First-principles data

When an As vacancy with added F near the interface of Al2O3 on Ga-terminated GaAs(001) (1.7 Å into the GaAs from interface 1, the upper cation-terminated (001) face of GaAs against Al2O3) is calculated with DFT-r2SCAN (remark: one site in one model; the defect moves or rebonds away from this site; includes a wider rearrangement of the stack; its depth differs with its charge; not checked against measurements), the E_b (positive = bound) vs. F_i at 8.4 Å depth in GaAs, E_F = E_CBM of GaAs is 1.58 eV.